Computed values

Ti-Ru-Al compound TiRuAl₅ (P4/mmm)
functional: DFT (LDA)
density of states within about 0.4 eV of the Fermi energy: 0.445 states/eV per atom

W-Ni-Ga compound WNi₁₄Ga (P4/mmm)
functional: HLE17
density of states within about 0.4 eV of the Fermi energy: 1.087 states/eV per atom
spin polarization around the Fermi energy: -51.51 %
max. atomic spin moment ms: 0.714 Bohr magnetons

Fe-Co-Pt-Ni compound Fe₆Co₂PtNi (P4mm), point defect Al_Fe (next to 8 Fe), 8.33% Al
functional: DFT (r2SCAN)
density of states within about 0.4 eV of the Fermi energy: 0.535 states/eV per atom
spin polarization around the Fermi energy: -48.86 %
net magnetic moment of the simulation cell (spin only): 40.19 Bohr magnetons
max. atomic spin moment ms: 3.107 Bohr magnetons

Zr2RuPtGe2 (Pmc21)
functional: SCAN
density of states within about 0.4 eV of the Fermi energy: 0.546 states/eV per atom

palladium niobium selenide PdNb₂Se₆ (C2/m), point defect V_Se⁰ (site 3 of 3), 27-atom cell
functional: rVV10
density of states within about 0.4 eV of the Fermi energy: 0.349 states/eV per atom

Sc5TiRu6 (Cmmm)
functional: DFT (PBEsol)
density of states within about 0.4 eV of the Fermi energy: 0.822 states/eV per atom

Sr4SbTe3 (Pm-3m), neutral Sr vacancy (next to 6 Te), 32-atom cell
functional: hybrid DFT (HSE06)
density of states within about 0.4 eV of the Fermi energy: 0.743 states/eV per atom

magnesium scandium sulfide MgSc₃S (Pm-3m), point defect Se_S, 25% Se
functional: DFT (LDA)
density of states within about 0.4 eV of the Fermi energy: 0.922 states/eV per atom

Hf-Co-Al compound HfCo₄Al₃ (P4/mmm), point defect Nb_Hf, 1 in 4
functional: BEEF-vdW
density of states within about 0.4 eV of the Fermi energy: 0.528 states/eV per atom
spin polarization around the Fermi energy: 29.76 %
net magnetic moment of the simulation cell (spin only): 5.558 Bohr magnetons
max. atomic spin moment ms: 0.427 Bohr magnetons

Au-Cu-Zn compound AuCu₂Zn (P4/mmm)
functional: DFT (LDA)
density of states within about 0.4 eV of the Fermi energy: 0.297 states/eV per atom

Pt-Pd-Bi compound Pt₂Pd₈Bi (P-1), point defect V_Pt⁰, 33-atom cell
functional: r2SCAN+SOC
density of states within about 0.4 eV of the Fermi energy: 1.110 states/eV per atom

La2Ni2SbP (P-6m2)
functional: DFT (PBEsol)
density of states within about 0.4 eV of the Fermi energy: 0.596 states/eV per atom

scandium cobalt zinc germanide ScCo₂ZnGe₂ (P-3m1)
functional: r2SCAN-L
density of states within about 0.4 eV of the Fermi energy: 0.661 states/eV per atom

Co-Pt-Ni compound CoPt₄Ni₄ (I4/mmm)
functional: r2SCAN+rVV10
density of states within about 0.4 eV of the Fermi energy: 1.016 states/eV per atom
spin polarization around the Fermi energy: -57.77 %
max. atomic spin moment ms: 2.152 Bohr magnetons

Fe-Co-Pt-Ni compound Fe₃CoPtNi₃ (Fmmm)
functional: optB88-vdW
density of states within about 0.4 eV of the Fermi energy: 0.902 states/eV per atom
spin polarization around the Fermi energy: -38.97 %
max. atomic spin moment ms: 2.666 Bohr magnetons

magnesium titanium iridium boride Mg₂TiIr₅B₂ (P4/mbm), point defect C_B, 1 in 8
functional: DFT (PBEsol)
density of states within about 0.4 eV of the Fermi energy: 0.207 states/eV per atom

rock-salt SeY, point defect As_Se, 1 in 27
functional: DFT (r2SCAN)
density of states within about 0.4 eV of the Fermi energy: 0.441 states/eV per atom

Sc6Ag5Sn (Immm)
functional: hybrid DFT (HSE06)
density of states within about 0.4 eV of the Fermi energy: 0.567 states/eV per atom

Mg-Rh-In compound Mg₆RhIn₂ (P31m), point defect Al_In, 1 in 12
functional: DFT (r2SCAN)
remark: doubtful
density of states within about 0.4 eV of the Fermi energy: 0.353 states/eV per atom

β-W-type InNb₃
functional: BLYP
density of states within about 0.4 eV of the Fermi energy: 1.340 states/eV per atom

W-Ir-Al compound W₆IrAl (Pm-3), point defect Hg_Al, 1 in 4
functional: DFT (r2SCAN)
density of states within about 0.4 eV of the Fermi energy: 0.726 states/eV per atom

ordered Hf₀.₂₅Zr₀.₇₅Bi (Pmmn), point defect Hf_Zr⁰ (next to 6 Bi, 2 Hf and 2 Zr), 32-atom cell
functional: BEEF-vdW
density of states within about 0.4 eV of the Fermi energy: 0.609 states/eV per atom

Mg-Zr compound MgZr₂ (C2/m), point defect Na_Zr, 1 in 24
functional: BEEF-vdW
density of states within about 0.4 eV of the Fermi energy: 0.897 states/eV per atom

manganese tin germanide Mn₃SnGe₂ (P6/mmm), point defect In_Ge, 1 in 12
functional: DFT (r2SCAN)
density of states within about 0.4 eV of the Fermi energy: 0.465 states/eV per atom
spin polarization around the Fermi energy: -22.24 %
net magnetic moment of the simulation cell (spin only): 41.14 Bohr magnetons
max. atomic spin moment ms: 2.625 Bohr magnetons